First-principles data

r2SCAN on HSE06 geometries predicts that a Pt(Al) center in alpha-Al2O3 in R-3c, rhombohedral (charge +2, spin 1/2, about C1 symmetry, nucleus: O with 3 Al at 1.92 to 2.11 Å and 1 Pt at 1.95 Å, 1.95 Å from the atom with the most spin) (remark: in a test radical the isotropic part was over 25% off the all-electron value) has an isotropic hyperfine interaction with the oxygen-17 nucleus of -5.19 MHz and a ¹⁷O anisotropic hfi parameter (A∥ − a)/2 of -8.97 MHz. r²SCAN predicts that an O atom (bonded to 2 In and 2 Ga; 3.08 Å from the defect) at interstitial H (charge -1; as a hydroxyl; nearest metals Ga at 2.3 Å, Ga at 2.6 Å, In at 2.6 Å, In at 2.9 Å and Ga at 3.1 Å) in a-In-Ga-O (cation ratio In:Ga = 1:1) (remark: such values missed their lab check; a learned potential made the glass; metals trap two of the electrons, and in HSE06 such forms are almost never as stable as charge +1; includes a lasting rearrangement of the glass) has an oxygen-17 quadrupolar coupling C_Q of -3.85 MHz and an electric-field-gradient (EFG) asymmetry η of 0.58. HISS predicts that a vacant N site near the interface of SiO2 on both polar faces of GaN (1.3 Å into the GaN from interface 1, the Ga face, (0001), of GaN against SiO2, at a site bonded to 4 Ga, Fermi level at the VBM of GaN, against N2 molecules) (remark: one site in one model; the defect moves or rebonds away from this site; includes a wider rearrangement of the stack; a lower state of another sort isn't counted; not converged with the cell's size; not checked against measurements) has a defect formation energy in charge state +3 of -4.47 eV. ωB97M-V//ωB97X-D3(BJ) predicts that gaseous Cr(C6H6)(CO)2 (name: (benzene)dicarbonylchromium) (remark: a ground state's spin is unsure; spin-contaminated) has an energy change on structural relaxation of the anion after vertical electron attachment of -0.19 eV.